- clean m-ZrO2(-111), surface Zr atom (bonded to 6 O, and to I of the adsorbate; 1.4 Å below the adsorbate-free surface's top heavy atom; one of 4 alike) beside intact adsorbed HfI4, coverage 0.75 per nm²: PBEsol ΔSCF on r²SCAN+rVV10 geometries (remark: its lab check passed, but had no case like this; less sure for a transition metal in a compound) Zr 3d5/2 relative binding energy (substrate line set to zero) -0.22 eV